Calculated properties

compound  symmetry  case  method  remark  result
monoclinic indium gallium zinc oxide (InGaZnO₄)  #10  V_Ga–Si_Ga pair, cation-ordered cell, M = 1 μB at charge +1, M = 0 μB at charge 0  HSE06  one charge is never the lowest (negative U); the carrier changes its orbital on the way; from an extrapolated curve; such barriers missed their lab check, and real ones can be far lower  ΔEb for hole capture, q = 0 (classical, from potential energy curves along the configuration coordinate) 0.01 eV
diamond-cubic Ge  Fd-3m  S on Ge's site next to a vacancy of Ge, at the measured lattice, charge +1, spin 1/2, about Cs symmetry, nucleus: Ge with 4 Ge at 2.45 to 2.46 Å, 4.16 Å from the atom with the most spin  DD-PBE0 on HSE06 geometries  probably depends on the cell's size; sensitive to the k-mesh  spin density integrated over the atom's Voronoi cell 0.032 electrons
N₂H₄* → NH₂NH* + H* on Ru(0001) at a MeCp precoverage of 1.9 nm⁻²  -  cell cross-section 1.59 nm^2  rev-vdW-DF2  this method missed its lab check on clean surfaces' barriers; the clean surface's cell may differ in width  transition-state destabilization relative to the clean surface, both energies referenced to the gas (positive = less stable) 0.40 eV
ionization of [Ni(NH₂OH)(H₂O)₅]²⁺ in water to H⁺ and the conjugate base [Ni(NH₂OH)(OH)(H₂O)₄]⁺  -  ligand, in any protonation state: hydroxylamine  PBE0-D3(BJ)/SMD//B3LYP-D4 with no outer waters and a literature proton hydration energy  the same calculation in ωB97M-V/SMD missed its lab check; the method's mean absolute error on like measurements is 4.1 log units  acid dissociation constant (pKa) at 25 °C 7.2
hydrolytic cleavage of Si-O in Si(OH)₂F-OH facilitated by H₃PO₄, in water  -  associative attack at 1 molar etchant, with 3 more water molecules included explicitly  ωB97M-V/SMD//B3LYP-D4  this method missed its lab check; the change with temperature is unreliable  largest free energy barrier at 80 °C measured from the reactants or any preceding minimum 68.9 kJ/mol; log10 of the Eyring rate constant per bond (s⁻¹) at 80 °C and 1 M etchant 2.7; largest free energy barrier at 160 °C measured from the reactants or any preceding minimum 88.0 kJ/mol; log10 of the Eyring rate constant per bond (s⁻¹) at 160 °C and 1 M etchant 2.3
hexagonal gallium mononitride  -  V_Ga–Sn_Ga pair, charge 0, spin 1, about Cs symmetry, nucleus: Ga with 4 N at 1.88 to 1.97 Å, 3.86 Å from the atom with the most spin  HSE06  -  ⁶⁹Ga quadrupole coupling constant -22.5 MHz; nuclear quadrupole coupling asymmetry η 0.05; spin density integrated over the atom's Voronoi cell -0.002 electrons; atomic s spin population ρs (PAW sphere) -0.001 electrons; p-projected spin magnetization within the atom's PAW sphere -0.001 electrons; d contribution to the site's PAW-sphere spin magnetisation 0.001 electrons
C at the Σ5 (210)[001] symmetric tilt grain boundary in bcc W  -  interstitial, 1.11 solute atoms per nm²  r²SCAN  -  nearest-neighbor C-W distance (shortest) 2.11 angstrom; Bader partial charge on the C solute -1.72 e; grain boundary expansion relative to the clean boundary, measured along the boundary normal 0.03 angstrom
amorphous indium gallium zinc oxide with an atomic ratio of In:Ga:Zn = 1:2:1  -  O atom (bonded to 1 In and 2 Ga; to 2 In and 2 Ga without the defect; 3.22 Å from the defect) at interstitial H (charge +1; as a hydroxyl; nearest metals Ga at 2.3 Å, Ga at 2.4 Å, In at 2.8 Å, Ga at 2.9 Å and In at 3.0 Å)  r²SCAN  such values missed their lab check; a learned potential made the glass; includes a lasting rearrangement of the glass  ¹⁷O quadrupolar coupling constant C_Q 5.08 MHz; asymmetry parameter of the nuclear quadrupole interaction 0.69
O adsorbed on clean Rh(111), coverage 16.1 nm⁻²  -  reaction 1/2 O2(g) → O(surface), 0.75 nm^2 surface supercell  r²SCAN+rVV10  this method missed its lab check; r2SCAN+rVV10's magnetism here may be an artefact  mean reaction energy between zero coverage and this coverage -1.51 eV; coverage-averaged reaction energy, 12.1 nm⁻² → this coverage -0.74 eV
wurtzite ZnO  P63mc  Cu on Zn's site next to S on O's site, charge 0, spin 1/2, about Cs symmetry, nucleus: Cu with 3 O at 1.91 to 2.12 Å and 1 S at 2.22 Å, part of the defect and with the most spin  HSE06  transition-metal guests' couplings missed their lab check; the orbital term is left out, and may be large  ⁶³Cu anisotropic hyperfine constant b (A∥ = a + 2b) -250 MHz
Janus MoSSe homobilayer with atomic sequence S-Mo-Se-Se-Mo-S and stacking sequence AbA BcB from bottom to top  -  -2% in-plane biaxial strain, sites labeled bottom to top, uppercase for anions and lowercase for cations  optB86b-vdW  not checked against measurements  out-of-plane potential difference (top minus bottom, in vacuum) -29.6 mV; interlayer shear mode (SM) frequency for rigid layers 17.7 1/cm; layer-breathing phonon frequency with the layers treated as rigid 31.1 1/cm; splitting between the two highest valence bands at K 36 meV; interlayer electrostatic potential difference (top minus bottom, averaged over each layer's atoms) -26.6 mV
AlI3 adsorbed on Al/Sc-terminated Al3Sc(111) precovered with 2.5 (MeCp) per nm²  -  cell cross-section 2.03 nm^2  rev-vdW-DF2  this method missed its lab check on clean surfaces; the surface itself rearranges; it may split as it lands; may include a further rebuilding of the surface  ΔE_ads (negative for stable adsorption) -1.61 eV
Y₃Al₅O₁₂ garnet  -  N_O center  r²SCAN  -  Q_Bader(N), q = +3 -0.13 e
(101) surface of α-cristobalite SiO₂ with 4.9 Q³ silanols per nm²  -  reaction O-SiH(NMe2)2* + Me2NNH2 → O-SiH(NMe2)(NHNMe2)* + HNMe2 (co-reactant's ligand exchange; following O-H* + SiH(NMe2)3 → O-SiH(NMe2)2* + HNMe2; the grafted Si is bonded to one O of the surface), slab area 1.63 nm² per cell  rev-vdW-DF2//r²SCAN+rVV10  not checked against measurements  ΔE_ads of the pre-reaction complex (negative when bound) -1.04 eV; final-state energy with the by-product desorbed, referenced to the isolated reactants 0.02 eV; energy of the separated products relative to the separated reactants for the best site identified -0.17 eV; pre-desorption reaction energy E_rxn (vs. separated reactants) -0.67 eV; gaseous product desorption energy 0.70 eV
cubic platinum dialuminide (PtAl₂)  #225  P bound to the Al vacancy, P coordinated by 4 Pt and 6 Al, vacancy formation energy included, P referenced to P2 gas and removed Al to elemental Al  RPBE on rescaled r²SCAN geometries  not checked against measurements  E_sol (no ZPE) 0.20 eV; heat of solution with the ZPE correction calculated in r2SCAN 0.23 eV
shorted parallel-plate capacitor made of (0001)-oriented WZ Zn₀.₆₇Mg₀.₃₃O and (111)-oriented, carbon-terminated TiC electrodes  -  film 8 cation layers thick, zigzag-chain ordering of the rarer cation, NaCl-type TiC coherently strained to the film, monodomain, layers numbered from the interface at the tail of P  r²SCAN+rVV10  not checked against measurements; the electrode is strained by up to 6.1%; an electrode reconstructed; an interface reacted  cation ⟨q_Bader⟩ in cation layer 7 1.30 e; cation ⟨q_Bader⟩ in cation layer 8 1.00 e